Relaxed structures from a DFT study of a C dangling bond (backed by three Si, a C adatom over a second-layer C) near the interface of SiO2 on the polar faces of 4H-SiC

They can include metastable forms and reference structures, such as a clean host or a free molecule. Learned potentials proposed many of the starting structures, and made any amorphous part.

A reaction's end (C91H9O63Si120, charge +1), relaxed in r2SCAN:
283
Lattice="11.0972 0 0 -0.4268 11.089 0 -0.8096 0.6209 25.9901" pbc="T T T"
C 4.059 4.634 0.504
C 4.929 1.633 0.643
C 3.169 7.623 0.624
C 7.958 1.039 0.732
C 0.97 5.3 0.723
C 6.156 6.861 0.697
C 8.274 9.025 0.697
C 10.848 0.11 0.757
C 1.884 2.381 0.755
C 10.011 3.049 0.78
C 7.031 3.888 0.774
C 9.182 6.065 0.811
C 0.181 8.287 0.799
C 5.301 9.813 0.779
C 2.315 10.558 0.753
Si 3.624 2.897 1.227
Si 2.752 5.852 1.164
Si 6.593 2.173 1.341
Si 5.736 5.128 1.288
Si 7.852 7.319 1.345
Si 4.876 8.082 1.326
Si 1.894 8.816 1.335
Si 7.031 10.319 1.262
Si 1.457 0.659 1.37
Si 0.603 3.577 1.375
Si 8.736 4.315 1.383
Si -0.227 6.583 1.429
Si 9.98 9.498 1.369
Si 4.031 11.041 1.353
Si 9.631 1.363 1.487
C 2.748 5.841 3.126
C 6.592 2.15 3.233
C 3.617 2.897 3.16
C 5.727 5.109 3.194
C 7.874 7.316 3.232
C 4.877 8.068 3.215
C 1.903 8.802 3.228
C 7.032 10.309 3.189
C 4.033 11.034 3.237
C 1.466 0.667 3.255
C 9.599 1.387 3.326
C 0.616 3.608 3.259
C 8.733 4.354 3.261
C -0.224 6.569 3.287
C 9.998 9.519 3.256
Si 3.183 1.177 3.846
Si 5.307 3.385 3.836
Si 2.337 4.124 3.815
Si 7.436 5.592 3.85
Si 4.447 6.338 3.818
Si 1.494 7.069 3.847
Si 6.591 8.567 3.83
Si 6.169 0.428 3.852
Si 0.208 1.894 3.912
Si 8.296 2.631 3.883
Si 10.442 4.842 3.887
Si 9.58 7.801 3.882
Si 3.605 9.304 3.855
Si 0.618 10.024 3.87
Si 8.724 10.75 3.89
C 5.309 3.38 5.744
C 2.337 4.124 5.736
C 7.44 5.592 5.75
C 4.452 6.339 5.731
C 6.591 8.559 5.737
C 6.168 0.417 5.752
C 3.183 1.172 5.755
C 0.199 1.897 5.793
C 8.294 2.631 5.772
C 10.439 4.847 5.773
C 1.488 7.069 5.751
C 9.583 7.804 5.771
C 3.607 9.3 5.755
C 0.621 10.029 5.769
C 8.723 10.756 5.777
Si 1.482 0.669 6.392
Si 9.578 1.398 6.381
Si 6.582 2.14 6.373
Si 3.608 2.893 6.379
Si 0.634 3.626 6.381
Si 8.725 4.359 6.373
Si 5.728 5.107 6.361
Si 2.76 5.841 6.379
Si -0.223 6.574 6.375
Si 7.866 7.321 6.365
Si 4.883 8.063 6.364
Si 1.906 8.796 6.38
Si 10.01 9.53 6.385
Si 7.013 10.275 6.382
Si 4.034 11.023 6.377
C 1.481 0.674 8.288
C 9.578 1.399 8.266
C 6.577 2.134 8.271
C 3.607 2.89 8.287
C 0.635 3.628 8.272
C 8.727 4.356 8.261
C 5.729 5.108 8.257
C 2.759 5.84 8.286
C -0.223 6.576 8.265
C 7.867 7.324 8.255
C 4.884 8.062 8.265
C 1.906 8.796 8.276
C 10.011 9.536 8.272
C 7.011 10.276 8.278
C 4.031 11.018 8.28
Si 7.87 0.912 8.892
Si 4.869 1.649 8.92
Si 1.904 2.406 8.926
Si 10.029 3.121 8.868
Si 7.001 3.865 8.856
Si 4.035 4.61 8.922
Si 1.054 5.346 8.915
Si 9.156 6.094 8.858
Si 6.161 6.832 8.89
Si 3.186 7.566 8.914
Si 0.197 8.301 8.891
Si 8.298 9.046 8.889
Si 5.304 9.782 8.911
Si 2.328 10.521 8.907
Si -0.659 11.264 8.884
C 6.996 3.852 10.734
C 9.152 6.086 10.741
C 7.873 0.914 10.809
C 1.9 2.419 10.845
C 10.035 3.11 10.759
C 4.045 4.613 10.842
C 1.054 5.344 10.83
C 6.164 6.834 10.791
C 3.189 7.569 10.826
C 0.192 8.298 10.78
C 8.299 9.05 10.784
C 5.303 9.783 10.822
C 2.32 10.524 10.801
C -0.653 11.266 10.778
C 4.852 1.643 10.854
Si 8.721 4.338 11.242
Si 1.478 0.68 11.41
Si 9.603 1.395 11.378
Si 6.567 2.142 11.38
Si 5.773 5.108 11.415
Si -0.246 6.571 11.395
Si 7.876 7.315 11.384
Si 1.892 8.799 11.418
Si 10.017 9.54 11.38
Si 7.013 10.268 11.426
Si 3.596 2.909 11.509
Si 0.604 3.636 11.483
Si 2.766 5.848 11.466
Si 4.895 8.061 11.467
Si 4.009 10.988 11.475
C 8.711 4.274 13.064
C 10.026 9.567 13.246
C 1.474 0.692 13.269
C 6.559 2.121 13.34
C 5.835 5.107 13.306
C -0.275 6.565 13.275
C 7.909 7.311 13.26
C 1.872 8.803 13.295
C 7.013 10.274 13.318
C 9.606 1.387 13.391
C 2.782 5.865 13.376
C 4.915 8.059 13.415
C 3.999 10.969 13.402
Si 8.286 2.61 13.54
C 3.595 2.929 13.481
C 0.555 3.652 13.458
Si 9.608 7.846 13.835
Si 10.24 4.897 13.943
Si 7.639 5.558 13.889
Si 4.547 6.31 13.947
Si 1.423 7.086 13.906
Si 0.62 10.055 13.89
Si 8.726 10.734 13.915
Si 6.136 0.38 13.963
Si 3.162 1.152 13.976
Si 0.236 1.887 14.006
Si 5.357 3.435 13.977
Si 6.658 8.532 13.965
Si 3.544 9.211 14.043
Si 2.256 4.205 14.073
C 8.909 5.192 15.368
H 1.246 7.145 15.353
O 9.569 8.016 15.461
O 0.664 10.217 15.535
O 6.053 0.457 15.572
O 2.947 1.034 15.604
O 5.591 3.638 15.6
O 4.794 6.162 15.572
O 7.004 8.569 15.594
O 8.725 10.548 15.551
O 0.411 1.654 15.659
O 1.992 4.484 15.682
O 3.315 8.939 15.656
H 8.632 4.201 15.763
Si 8.495 9.037 16.138
Si 1.525 0.543 16.238
H 9.07 5.855 16.211
Si 5.206 4.915 16.54
Si 6.236 0.76 17.143
H 10.424 1.758 17.146
Si 2.413 5.127 17.123
O 2.46 6.743 17.106
Si 3.08 8.247 17.126
O 7.476 1.788 17.284
O 3.894 4.539 17.399
O 4.907 1.474 17.745
O 6.287 5.298 17.666
O 8.771 8.975 17.699
O 4.55 8.192 17.78
O 6.095 10.411 17.844
O 1.222 11.506 17.833
O 10.018 1.518 17.989
O 2.085 9.107 18.067
O 1.516 4.578 18.346
Si 8.606 2.163 18.389
O 8.731 3.788 18.479
Si 5.591 9.076 18.63
O 8.967 6.494 18.676
Si 8.403 7.997 18.936
O 6.791 8.07 19.024
Si 1.481 10.327 18.952
Si 4.576 2.223 19.154
O 3.013 2.606 19.287
Si 5.906 5.048 19.269
O 5.513 3.491 19.415
Si 8.727 5.083 19.462
Si 1.898 3.699 19.675
H 4.851 5.939 19.741
O 0.066 10.023 19.655
O 8.13 1.477 19.774
O 4.871 9.566 19.973
O 7.26 5.241 20.132
O 0.547 2.982 20.208
O 2.519 10.672 20.165
O 4.987 1.164 20.291
O 9.052 8.593 20.273
O 9.834 4.868 20.608
Si 4.07 10.768 20.674
Si 10.089 9.704 20.821
O 2.443 4.658 20.891
Si 8.656 1.18 21.274
Si -0.506 3.603 21.29
O 9.241 11 21.291
O 9.516 2.489 21.715
O 1.051 6.711 21.753
O -0.238 9.039 22.08
O 7.346 0.941 22.212
Si 1.65 5.261 22.181
O 4.524 10.666 22.224
O 0.408 4.229 22.495
Si 0.19 7.647 22.758
Si 5.622 11.526 23.072
O 9.963 6.8 23.199
O 2.527 5.525 23.516
O 5.216 1.572 23.831
O 1.136 7.924 24.049
O 8.831 4.463 24.097
O 4.099 3.702 24.219
O 9.762 2.032 24.311
O 5.082 5.988 24.312
O 3.935 8.18 24.267
O 6.677 8.246 24.276
O 2.39 10.118 24.332
O 8.708 10.374 24.328
O 6.161 10.655 24.308
O -0.003 11.236 24.328
O 2.616 1.585 24.365
Si 9.589 5.88 24.468
Si 3.677 5.179 24.607
Si 4.069 2.207 24.747
Si 5.321 7.512 24.817
Si 2.441 8.562 24.762
Si 7.316 9.669 24.832
Si 1.497 11.318 24.898
Si 9.63 11.626 24.881
Si 8.796 3.123 25.04
O 7.443 2.141 25.324
O -0.094 5.665 25.283
O 8.549 6.767 25.353
H 0.993 3.014 25.649
H 6.253 4.498 25.67
H -0.649 8.86 25.694
H 4.46 10.444 25.676

A reaction's end (C91H9O63Si120, charge +1), relaxed in r2SCAN:
283
Lattice="11.0972 0 0 -0.4268 11.089 0 -0.8096 0.6209 25.9901" pbc="T T T"
C 4.06 4.634 0.502
C 4.93 1.633 0.641
C 3.169 7.624 0.622
C 7.959 1.04 0.731
C 0.97 5.3 0.722
C 6.157 6.862 0.695
C 8.274 9.026 0.696
C 10.849 0.11 0.757
C 1.884 2.381 0.754
C 10.011 3.05 0.779
C 7.031 3.888 0.773
C 9.182 6.065 0.809
C 0.181 8.287 0.798
C 5.302 9.814 0.778
C 2.316 10.559 0.751
Si 3.624 2.897 1.225
Si 2.752 5.852 1.162
Si 6.594 2.173 1.34
Si 5.737 5.129 1.286
Si 7.852 7.32 1.343
Si 4.876 8.083 1.324
Si 1.894 8.816 1.333
Si 7.032 10.32 1.261
Si 1.457 0.66 1.369
Si 0.603 3.578 1.374
Si 8.736 4.316 1.382
Si -0.227 6.584 1.427
Si 9.981 9.498 1.368
Si 4.032 11.041 1.352
Si 9.632 1.363 1.486
C 2.748 5.841 3.123
C 6.593 2.15 3.232
C 3.618 2.897 3.159
C 5.727 5.11 3.192
C 7.874 7.317 3.231
C 4.877 8.069 3.213
C 1.903 8.803 3.226
C 7.032 10.31 3.188
C 4.033 11.034 3.236
C 1.466 0.667 3.254
C 9.599 1.387 3.326
C 0.616 3.608 3.258
C 8.733 4.355 3.26
C -0.224 6.569 3.285
C 9.997 9.519 3.254
Si 3.183 1.177 3.845
Si 5.308 3.385 3.834
Si 2.337 4.123 3.813
Si 7.436 5.592 3.848
Si 4.447 6.338 3.816
Si 1.494 7.07 3.843
Si 6.591 8.568 3.829
Si 6.169 0.428 3.852
Si 0.208 1.894 3.911
Si 8.296 2.631 3.883
Si 10.443 4.842 3.885
Si 9.58 7.802 3.88
Si 3.605 9.305 3.854
Si 0.617 10.024 3.869
Si 8.724 10.75 3.89
C 5.311 3.379 5.742
C 2.338 4.123 5.733
C 7.44 5.593 5.748
C 4.453 6.339 5.728
C 1.489 7.071 5.747
C 6.59 8.562 5.736
C 6.168 0.418 5.752
C 3.182 1.171 5.753
C 0.198 1.896 5.793
C 8.295 2.631 5.772
C 10.439 4.847 5.772
C 9.582 7.806 5.769
C 3.606 9.301 5.754
C 0.62 10.028 5.769
C 8.723 10.756 5.778
Si 1.48 0.666 6.392
Si 9.578 1.397 6.383
Si 6.583 2.139 6.374
Si 3.609 2.89 6.375
Si 0.634 3.626 6.379
Si 8.725 4.36 6.371
Si 5.729 5.107 6.358
Si 2.759 5.842 6.373
Si -0.221 6.576 6.369
Si 7.865 7.324 6.36
Si 4.883 8.065 6.361
Si 1.906 8.796 6.378
Si 10.009 9.531 6.388
Si 7.013 10.277 6.386
Si 4.035 11.024 6.378
C 7.864 7.328 8.249
C 1.478 0.669 8.288
C 9.576 1.398 8.269
C 6.58 2.133 8.27
C 3.609 2.885 8.28
C 0.635 3.626 8.271
C 8.728 4.358 8.261
C 5.728 5.107 8.255
C 2.756 5.841 8.278
C -0.221 6.58 8.258
C 4.884 8.064 8.263
C 1.905 8.796 8.276
C 10.01 9.537 8.279
C 7.012 10.28 8.284
C 4.032 11.02 8.282
Si 9.157 6.104 8.844
Si 7.871 0.916 8.909
Si 4.877 1.651 8.927
Si 1.908 2.398 8.915
Si 10.027 3.116 8.868
Si 7.001 3.861 8.853
Si 4.028 4.606 8.907
Si 1.052 5.347 8.905
Si 6.16 6.833 8.882
Si 3.186 7.566 8.908
Si 0.196 8.303 8.892
Si 8.296 9.049 8.893
Si 5.306 9.784 8.913
Si 2.33 10.522 8.907
Si -0.663 11.266 8.899
C 6.999 3.854 10.73
C 9.154 6.103 10.719
C 7.875 0.921 10.827
C 1.907 2.405 10.827
C 10.032 3.111 10.76
C 4.029 4.606 10.82
C 1.05 5.343 10.824
C 6.16 6.833 10.786
C 3.189 7.568 10.822
C 0.192 8.3 10.788
C 8.295 9.051 10.794
C 5.306 9.784 10.824
C 2.324 10.524 10.801
C -0.666 11.273 10.796
C 4.872 1.648 10.862
Si 8.726 4.359 11.203
Si 1.473 0.672 11.408
Si 9.588 1.411 11.438
Si 6.591 2.151 11.435
Si 0.616 3.618 11.445
Si 5.751 5.097 11.373
Si -0.25 6.572 11.386
Si 7.873 7.316 11.373
Si 1.896 8.802 11.417
Si 10.013 9.543 11.393
Si 7.014 10.278 11.436
Si 3.599 2.898 11.496
Si 2.763 5.847 11.453
Si 4.894 8.064 11.462
Si 4.016 10.995 11.475
C 8.736 4.332 12.99
C 1.475 0.676 13.267
C 5.78 5.08 13.255
C -0.274 6.556 13.297
C 7.894 7.301 13.275
C 1.876 8.801 13.294
C 10.017 9.552 13.268
C 7.015 10.281 13.33
C 9.597 1.421 13.425
C 6.59 2.156 13.372
C 0.594 3.611 13.405
C 2.779 5.86 13.366
C 4.912 8.058 13.41
C 4.01 10.975 13.402
C 3.588 2.916 13.467
Si 7.513 5.547 13.748
Si 8.31 2.711 13.842
Si 10.346 4.832 13.815
Si 4.533 6.311 13.936
Si 1.438 7.088 13.909
Si 9.594 7.824 13.862
Si 0.618 10.046 13.896
Si 8.727 10.751 13.938
Si 6.148 0.405 13.975
Si 3.161 1.141 13.972
Si 0.236 1.862 14.007
Si 5.34 3.409 13.977
Si 6.642 8.546 13.976
Si 3.549 9.218 14.044
Si 2.273 4.192 14.059
C 8.708 4.385 14.677
H 1.263 7.154 15.353
O 9.522 7.945 15.489
O 0.664 10.215 15.54
O 6.054 0.431 15.585
O 2.956 1.022 15.601
O 5.538 3.635 15.595
O 4.806 6.162 15.554
O 6.98 8.565 15.602
O 8.729 10.515 15.568
O 0.435 1.664 15.66
O 2.001 4.471 15.665
O 3.317 8.936 15.655
Si 1.533 0.542 16.242
Si 8.474 9.01 16.155
Si 5.196 4.916 16.537
H -0.448 6.019 16.649
H -0.408 5.285 16.756
H 10.418 1.784 17.127
Si 2.399 5.124 17.115
O 2.446 6.741 17.093
Si 3.077 8.242 17.126
Si 6.225 0.743 17.155
O 7.457 1.776 17.297
O 3.884 4.557 17.402
O 4.887 1.453 17.744
O 6.28 5.293 17.66
O 8.748 8.964 17.715
O 4.545 8.174 17.78
O 1.225 11.504 17.836
O 6.082 10.397 17.864
O 10.012 1.525 17.963
O 2.087 9.105 18.07
O 1.515 4.563 18.343
Si 8.603 2.167 18.379
O 8.728 3.79 18.471
Si 5.574 9.062 18.644
O 8.951 6.497 18.703
Si 8.385 7.993 18.959
Si 1.475 10.323 18.956
O 6.773 8.061 19.051
Si 4.567 2.208 19.151
O 3.007 2.595 19.291
Si 5.899 5.034 19.262
O 5.507 3.476 19.398
Si 8.717 5.076 19.463
O 0.057 10.013 19.647
Si 1.895 3.691 19.676
H 4.843 5.923 19.737
O 8.144 1.479 19.771
O 4.838 9.546 19.98
O 7.248 5.219 20.133
O 0.542 2.978 20.21
O 2.502 10.671 20.177
O 4.983 1.151 20.289
O 9.035 8.602 20.289
O 9.827 4.863 20.609
Si 4.057 10.761 20.68
Si 10.086 9.705 20.824
O 2.439 4.654 20.888
Si 8.659 1.182 21.273
Si -0.51 3.602 21.293
O 9.25 11.006 21.298
O 9.513 2.49 21.726
O 1.052 6.71 21.75
O -0.233 9.039 22.078
O 7.345 0.936 22.206
Si 1.65 5.26 22.179
O 4.521 10.663 22.228
O 0.407 4.23 22.495
Si 0.192 7.646 22.756
Si 5.622 11.525 23.069
O 9.964 6.801 23.198
O 2.528 5.524 23.512
O 5.217 1.573 23.829
O 1.138 7.922 24.048
O 8.831 4.464 24.097
O 4.102 3.703 24.219
O 9.764 2.034 24.312
O 5.083 5.988 24.311
O 3.936 8.181 24.265
O 6.678 8.247 24.275
O 2.39 10.118 24.331
O 8.709 10.375 24.328
O 6.162 10.657 24.307
O -0.002 11.237 24.328
O 2.617 1.586 24.363
Si 9.589 5.881 24.466
Si 3.678 5.18 24.604
Si 4.071 2.207 24.745
Si 5.321 7.513 24.815
Si 2.441 8.562 24.761
Si 7.317 9.67 24.831
Si 1.498 11.319 24.897
Si 9.631 11.627 24.88
Si 8.796 3.124 25.039
O 7.444 2.141 25.323
O -0.094 5.665 25.282
O 8.55 6.768 25.352
H 0.993 3.014 25.648
H 6.253 4.498 25.668
H -0.649 8.86 25.692
H 4.461 10.445 25.675

A reaction's end (C91H9O63Si120, charge +1), relaxed in r2SCAN:
283
Lattice="11.0972 0 0 -0.4268 11.089 0 -0.8096 0.6209 25.9901" pbc="T T T"
C 4.064 4.636 0.499
C 4.933 1.635 0.641
C 3.173 7.624 0.624
C 7.962 1.04 0.73
C 0.976 5.301 0.724
C 6.161 6.863 0.697
C 8.278 9.027 0.697
C 10.852 0.11 0.758
C 1.888 2.381 0.753
C 10.016 3.052 0.778
C 7.035 3.889 0.773
C 9.185 6.065 0.811
C 0.185 8.287 0.797
C 5.305 9.815 0.777
C 2.319 10.558 0.751
Si 3.626 2.898 1.23
Si 2.757 5.853 1.168
Si 6.597 2.174 1.343
Si 5.742 5.13 1.292
Si 7.856 7.321 1.35
Si 4.88 8.085 1.331
Si 1.897 8.817 1.339
Si 7.034 10.321 1.267
Si 1.462 0.66 1.375
Si 0.608 3.578 1.379
Si 8.738 4.316 1.388
Si -0.223 6.584 1.432
Si 9.985 9.498 1.375
Si 4.035 11.041 1.357
Si 9.634 1.364 1.49
C 2.752 5.842 3.122
C 6.595 2.149 3.23
C 3.62 2.897 3.157
C 5.729 5.11 3.191
C 7.876 7.318 3.231
C 4.879 8.071 3.213
C 1.905 8.804 3.227
C 7.035 10.31 3.187
C 4.035 11.035 3.236
C 1.469 0.667 3.254
C 9.602 1.387 3.324
C 0.619 3.608 3.257
C 8.736 4.354 3.259
C -0.221 6.57 3.284
C 10.001 9.519 3.255
Si 5.31 3.385 3.838
Si 2.341 4.124 3.817
Si 4.449 6.34 3.82
Si 1.497 7.07 3.847
Si 6.592 8.569 3.833
Si 6.171 0.427 3.856
Si 3.185 1.177 3.852
Si 0.211 1.894 3.915
Si 8.298 2.631 3.886
Si 10.445 4.842 3.888
Si 7.439 5.593 3.851
Si 9.582 7.803 3.885
Si 3.607 9.305 3.861
Si 0.619 10.025 3.876
Si 8.726 10.749 3.894
C 5.312 3.379 5.74
C 2.342 4.124 5.731
C 7.441 5.594 5.744
C 4.453 6.341 5.726
C 1.492 7.072 5.745
C 6.589 8.563 5.734
C 6.169 0.415 5.75
C 3.183 1.171 5.756
C 0.2 1.895 5.791
C 8.296 2.63 5.768
C 10.442 4.848 5.768
C 9.584 7.806 5.769
C 3.606 9.302 5.757
C 0.621 10.028 5.772
C 8.723 10.753 5.776
Si 1.48 0.667 6.4
Si 9.578 1.394 6.383
Si 6.585 2.136 6.374
Si 3.611 2.891 6.382
Si 0.639 3.627 6.378
Si 8.727 4.359 6.371
Si 5.728 5.109 6.358
Si 2.761 5.842 6.379
Si -0.217 6.577 6.37
Si 7.864 7.326 6.361
Si 4.883 8.065 6.368
Si 1.906 8.796 6.387
Si 10.009 9.53 6.396
Si 7.014 10.276 6.392
Si 4.036 11.024 6.386
C 5.724 5.111 8.245
C -0.215 6.581 8.249
C 7.86 7.332 8.24
C 1.477 0.669 8.293
C 9.575 1.391 8.259
C 6.579 2.127 8.26
C 3.611 2.885 8.285
C 0.642 3.628 8.26
C 8.729 4.357 8.251
C 2.757 5.841 8.281
C 4.884 8.063 8.267
C 1.905 8.796 8.281
C 10.009 9.535 8.284
C 7.012 10.279 8.287
C 4.032 11.02 8.287
Si 6.99 3.858 8.838
Si 9.16 6.114 8.829
Si 7.871 0.917 8.913
Si 4.88 1.651 8.936
Si 1.907 2.4 8.922
Si 10.037 3.107 8.85
Si 4.031 4.608 8.916
Si 1.05 5.346 8.911
Si 6.161 6.831 8.889
Si 3.186 7.565 8.916
Si 0.195 8.301 8.902
Si 8.294 9.045 8.904
Si 5.306 9.783 8.921
Si 2.329 10.522 8.915
Si -0.666 11.265 8.908
C 10.047 3.096 10.716
C 6.981 3.849 10.694
C 9.157 6.12 10.683
C 7.873 0.922 10.828
C 1.902 2.408 10.834
C 4.034 4.609 10.828
C 1.047 5.343 10.827
C 6.162 6.829 10.793
C 3.189 7.567 10.827
C 0.189 8.295 10.798
C 8.292 9.045 10.804
C 5.305 9.783 10.831
C 2.323 10.523 10.809
C -0.672 11.273 10.805
C 4.876 1.649 10.87
Si 8.728 4.355 11.107
Si 1.467 0.674 11.413
Si 9.582 1.425 11.449
Si 6.6 2.163 11.448
Si 5.766 5.092 11.393
Si -0.262 6.562 11.402
Si 7.877 7.3 11.395
Si 1.892 8.798 11.422
Si 10.009 9.542 11.402
Si 7.016 10.279 11.442
Si 3.596 2.9 11.496
Si 0.6 3.621 11.458
Si 2.76 5.843 11.458
Si 4.896 8.059 11.467
Si 4.017 10.997 11.48
C 8.734 4.339 12.835
C 1.47 0.674 13.277
C 5.808 5.078 13.283
C -0.292 6.534 13.313
C 7.893 7.272 13.301
C 1.873 8.794 13.302
C 10.009 9.557 13.28
C 7.015 10.279 13.339
C 9.576 1.453 13.437
C 6.612 2.175 13.389
C 0.559 3.623 13.425
C 2.778 5.857 13.372
C 4.912 8.053 13.42
C 4.014 10.98 13.413
C 3.576 2.918 13.464
Si 7.626 5.44 13.802
Si 8.346 2.876 13.88
Si 10.191 4.794 13.857
Si 4.547 6.297 13.932
Si 1.416 7.071 13.905
Si 9.589 7.815 13.862
Si 0.613 10.04 13.894
Si 8.723 10.78 13.933
Si 6.164 0.427 13.963
Si 3.156 1.148 13.965
Si 0.216 1.869 13.994
Si 5.336 3.407 13.962
Si 2.245 4.191 14.043
Si 6.653 8.528 13.974
Si 3.549 9.215 14.037
C 8.704 4.407 15.154
H 1.256 7.144 15.353
O 9.529 7.953 15.502
O 0.673 10.201 15.547
O 6.073 0.444 15.592
O 2.948 1.039 15.604
O 5.48 3.602 15.607
O 4.783 6.156 15.573
O 6.979 8.579 15.616
O 8.729 10.54 15.579
O 0.399 1.634 15.671
O 2.007 4.465 15.674
O 3.316 8.947 15.663
Si 8.479 9.023 16.133
Si 1.532 0.534 16.226
H 8.649 4.468 16.237
Si 5.172 4.897 16.521
H 10.34 1.58 16.933
Si 6.159 0.749 17.148
Si 2.393 5.133 17.101
O 2.422 6.747 17.118
Si 3.062 8.245 17.113
O 7.386 1.822 17.369
O 3.878 4.59 17.454
O 4.825 1.462 17.729
O 6.295 5.216 17.652
O 8.746 8.997 17.711
O 4.53 8.174 17.784
O 1.211 11.5 17.833
O 10.027 1.584 17.863
O 6.048 10.433 17.905
H 9.869 3.861 18.113
O 2.081 9.101 18.081
O 1.458 4.564 18.31
Si 8.6 2.037 18.367
O 8.972 3.811 18.499
Si 5.542 9.069 18.647
O 8.942 6.538 18.771
Si 1.464 10.322 18.948
O 6.76 8.078 19.049
Si 8.367 8.066 18.961
Si 4.496 2.187 19.145
Si 5.855 4.989 19.231
O 2.937 2.58 19.29
O 5.428 3.456 19.423
Si 8.726 5.183 19.596
O 0.038 10.025 19.646
Si 1.855 3.711 19.654
H 4.887 5.951 19.739
O 8.207 1.515 19.809
O 4.811 9.525 19.997
O 7.235 5.064 20.108
O 0.47 3.038 20.186
O 2.476 10.663 20.189
O 4.95 1.131 20.267
O 9 8.66 20.304
O 9.82 4.913 20.711
Si 4.031 10.746 20.691
Si -1.002 9.722 20.844
O 2.421 4.665 20.859
Si 8.679 1.195 21.34
O 9.285 11.041 21.33
Si -0.502 3.622 21.361
O 1.042 6.705 21.745
O 9.501 2.527 21.766
O -0.232 9.03 22.08
O 7.335 0.945 22.203
Si 1.678 5.275 22.181
O 4.515 10.671 22.23
O 0.453 4.222 22.526
Si 0.196 7.641 22.769
Si 5.612 11.528 23.083
O 9.965 6.795 23.197
O 2.569 5.55 23.49
O 5.217 1.585 23.827
O 1.15 7.916 24.045
O 8.851 4.456 24.085
O 4.087 3.703 24.21
O 9.767 2.028 24.311
O 5.1 5.987 24.31
O 3.941 8.175 24.264
O 6.681 8.252 24.27
O 2.389 10.113 24.326
O 8.709 10.379 24.321
O 6.166 10.657 24.304
O 0.001 11.234 24.324
O 2.621 1.579 24.356
Si 9.592 5.878 24.477
Si 3.694 5.185 24.612
Si 4.066 2.211 24.752
Si 5.33 7.513 24.822
Si 2.45 8.561 24.77
Si 7.321 9.671 24.838
Si 1.501 11.315 24.901
Si 9.637 11.623 24.89
Si 8.803 3.122 25.045
O 7.449 2.141 25.318
O -0.087 5.675 25.28
O 8.541 6.757 25.349
H 0.996 3.013 25.648
H 6.259 4.498 25.668
H -0.646 8.862 25.691
H 4.461 10.445 25.675
